Y6C2OS3 in C2/m / DFT (r2SCAN) / mean interband ε2 from 800 to 2500 nm: 1.9